[HSE06] Ga₈Mn₄MoTa₁₁C₈ (P3m1): D(E) averaged from about 0.4 eV below to about 0.4 eV above EF = 0.269 states/eV per atom, spin polarisation in the vicinity of the Fermi level = -18.17 %, maximum spin magnetic moment on a single atom = 2.965 μB
[r2SCAN+rVV10] SnCaBr₄ (C2/m), neutral oxygen interstitial, 36-atom simulation cell, with respect to the elemental phases: E_f = 0.16 eV
[r2SCAN] CuPt₄CoW₂ (Pmmm), gold incorporated on the copper sublattice, substituted fraction x = 1/4: unit-cell edge length a = 3.857 Å, lattice constant b = 3.863 Å, cell length c = 7.841 Å, avg. dopant–NN distance (12 neighbors) = 2.810 Å, volumetric strain based on volume per atom = 1.224 %
[r2SCAN] Zr₄N₅ (001) surface (C2/m), thickness t = 6.8 Å: work function φ = 3.57 eV
[PBEsol] PdGeS₃, gold incorporated on the palladium sublattice in a sheet, substituted fraction x = 1/4 (remark: doubtful: the cells may differ in a second way, such as a distortion that only some of them made, so their differences needn't come from the stated change): out-of-plane distance between the outermost atoms = 8.351 Å, areal strain based on area per atom = 0.652 %
[r2SCAN] CoWTi₂ (Cmmm): unit-cell edge length a = 4.348 Å, lattice constant b = 4.351 Å, cell length c = 6.190 Å, ρ = 9.600 g/cm³, mean nearest-neighbour distance = 2.651 Å, average distance d_avg from Co to the 8 nearest atoms = 2.633 Å
[r2SCAN] Cd₃BeMg₂Te₆ (P3m1), antimony incorporated on the tellurium sublattice (site 3 of 6), 4.17% Sb doping (remark: doubtful: the moment doesn't fit the electron count, so bands are partly filled on this k-mesh): net spin magnetic moment per cell = 0.778 μB, maximum spin magnetic moment on a single atom = 0.261 μB
[r2SCAN] BaCu2HfSe4 (I222), (001) surface, 8.5 Å film: ionization potential (IP) = 5.42 eV
[r2SCAN] Ru₂LaSb₂ (P4/nmm), neutral vacant ruthenium site (5-fold site), 30-atom simulation cell: D(E) averaged from about 0.4 eV below to about 0.4 eV above EF = 0.570 states/eV per atom
[GAM] ZnCuPd₃ (010) surface (Cmcm), thickness t = 8.3 Å: work function φ = 4.71 eV
[PBEsol] Fe₄RuTi₅ (P4/mmm): lowest ω_opt(Γ) (< 0 if imaginary) = 69.39 cm-1
[LDA] Cu₂Ca₃O₄Br₂ (I4/mmm), freestanding sheet, 1-layer-thick film: calculated band gap = 0.00 eV
[r2SCAN] Mn4CuS8 (F-43m), (001) surface, 4.6 Å film (remark: not the ground state): surface formation energy = 0.38 J m-2
[r2SCAN] RbO₃ (010) surface (P2₁/c), thickness t = 14.1 Å (remark: doubtful: it includes the strain energy of another functional's geometry): surface formation energy = 0.15 J m-2
[SevenNet-l3i5 (machine-learned potential)] Sn₂Ag₈Mg (C2/m): atomic volume = 19.3 Å³/atom
[r2SCAN] SnAgPd₄ (100) surface (C2/m), thickness t = 12.6 Å: mean nearest-neighbour distance = 2.757 Å, z_max − z_min of the slab's atomic positions = 11.13 Å, shortest interatomic distance = 2.728 Å